With r2SCAN, we obtain for monoclinic BaBi<sub>3</sub> (C2/m, #12) a formation energy from the elements of -0.58 eV per atom.

With RS-DDH, we obtain for a neutral Cd-on-Zn antisite (site 3 of 3) in MgCdZn3O5 (Cm) (30-atom cell) a calculated widest gap in the density of states around E<sub>F</sub> of 2.418 eV and a calculated gap between the highest occupied and lowest unoccupied levels of 2.418 eV.

With r2SCAN, we obtain for the (100) surface of Fe3S (I-4) (8.9 Å film) a magnetization M of 1.92 μ_B/atom.

With r2SCAN, we obtain for the (100) face of monoclinic Ru<sub>5</sub>Rh (C2/m, #12) (film 12.3 angstroms in thickness) a γ<sub>surf</sub> of 3.29 J m-2.

With AM05, we obtain for neutral C in an interstitial position (C<sub>i</sub>) in tetragonal Hf<sub>2</sub>TiGe<sub>2</sub> (P4/mbm, #127) (supercell size: 30 atoms) an electronic density of states near the Fermi level (within about 0.4 eV) of 0.650 states/eV per atom.

With PBEsol, we obtain for orthorhombic Pt<sub>2</sub>GeSi (Pmma, #51) an a-axis lattice constant of 4.898 Å, a unit cell dimension b of 4.902 Å, a length of lattice vector c of 5.009 Å, a ρ<sub>calc</sub> of 13.56 g/cc, an average nearest-neighbor distance ⟨d<sub>NN</sub>⟩ of 2.483 Å and a shortest interatomic distance of 2.479 Å.

Calculations on the (010) face of orthorhombic Ba<sub>5</sub>ZnIn<sub>2</sub> (Pbam, #55) (film 14.1 angstroms in thickness) with r2SCAN+SOC yield a calculated energy band gap of 0.00 eV.

With PBEsol, we obtain for monoclinic La<sub>2</sub>Cu<sub>7</sub>AgSi<sub>4</sub> (Cm, #8) an electronic density of states near the Fermi level (within about 0.4 eV) of 0.339 states/eV per atom and a formation energy referenced to the Cmmm phases of LaAg<sub>4</sub>Si<sub>2</sub> and LaCu<sub>4</sub>Si<sub>2</sub> of 3.034 meV atom⁻¹.

With HSE06+D3(BJ), we obtain for a substitutional Sr impurity at the Rb site (Sr<sub>Rb</sub>) in monoclinic RbNbOBr<sub>4</sub> (C2, #5) (on 1 of 4 sublattice sites) an energy of substitution of -1.64 eV.

With PBEsol, we obtain for neutral antisite Ni on the Al sublattice (Ni<sub>Al</sub>) in trigonal Ni<sub>3</sub>Cu<sub>2</sub>Al (P-3, #147) (pure-element reservoirs, 36-atom supercell) a defect formation energy of 1.91 eV.

Calculations on tetragonal AgZn<sub>2</sub>AlSe<sub>4</sub> (I-42m, #121) with TM yield a reciprocal of the direction-averaged inverse hole effective mass of 0.358 m₀.

Calculations on trigonal SrAl<sub>2</sub>Ge<sub>2</sub>O<sub>8</sub> (P-3, #147) with rev-vdW-DF2 yield a calculated energy band gap of 3.82 eV.

Calculations on the (001) face of tetragonal Sc<sub>2</sub>MoO<sub>6</sub> (P4<sub>2</sub>/mnm, #136) (film 4.6 angstroms in thickness) with r2SCAN yield an electron affinity (EA) of 2.43 eV.

With vdW-DF-cx, we obtain for the (11-20) surface of NiAgCu2 (R3m) (6.6 Å film) (remark: doubtful: it includes the strain energy of another functional's geometry) a γ<sub>surf</sub> of 1.88 J m-2.

With r2SCAN, we obtain for a substitutional Rb impurity at the Sr site (Rb<sub>Sr</sub>) (site 2 of 3) in trigonal Sr<sub>3</sub>Mn<sub>2</sub>FeO<sub>9</sub> (P3m1, #156) (on 1 of 9 sublattice sites) (remark: doubtful) an electronic density of states near the Fermi level (within about 0.4 eV) of 0.221 states/eV per atom.

With r2SCAN, we obtain for a neutral Cu-site vacancy (V<sub>Cu</sub>) in monoclinic CaCuIn<sub>4</sub> (P2<sub>1</sub>/m, #11) (pure-element reservoirs, 24-atom supercell) a defect formation energy of 0.29 eV.

With HSE06, we obtain for neutral antisite Zn on the Sr sublattice (Zn<sub>Sr</sub>) (12-fold site) in monoclinic SrCa<sub>3</sub>Zn (Cm, #8) (supercell size: 30 atoms) an electronic density of states near the Fermi level (within about 0.4 eV) of 0.824 states/eV per atom.

Calculations on tetragonal HfNi<sub>2</sub>Si<sub>2</sub> (P4/nmm, #129) with WC yield an electronic density of states near the Fermi level (within about 0.4 eV) of 0.452 states/eV per atom.

Calculations on trigonal SrCoAsO<sub>6</sub> (P312, #149) with HSE06 yield a volume of 12.3 Å³ per atom.

With r2SCAN+rVV10, we obtain for monoclinic Nb<sub>2</sub>Mo<sub>16</sub>C<sub>9</sub> (C2, #5) (middle dopant pair) an electronic density of states near the Fermi level (within about 0.4 eV) of 0.569 states/eV per atom and a pair interaction energy (negative = attractive) of -0.026 eV.

With PBEsol, we obtain for Co substituting for Sn in LiNbO3-type ZnSnO3 (R3c) (1 in 8) a cell spin magnetic moment of 1 Bohr magnetons and a max. atomic spin moment m<sub>s</sub> of 0.742 Bohr magnetons.

Calculations on Ag8SbP2 (C2/m) with HSE06 yield an electronic density of states near the Fermi level (within about 0.4 eV) of 0.182 states/eV per atom.

Calculations on a neutral In-site vacancy (V<sub>In</sub>) (next to 4 P) in monoclinic In<sub>3</sub>Al<sub>2</sub>NP<sub>4</sub> (Cm, #8) (supercell size: 30 atoms) with r2SCANh yield a cell spin magnetic moment of 1 Bohr magnetons and a max. atomic spin moment m<sub>s</sub> of 0.258 Bohr magnetons.

Calculations on the (10-11) face of rhombohedral Nb<sub>6</sub>Cu<sub>7</sub> (R-3m, #166) (film 12.6 angstroms in thickness) with HISS (remark: doubtful: it includes the strain energy of another functional's geometry) yield a γ<sub>surf</sub> of 2.24 J m-2.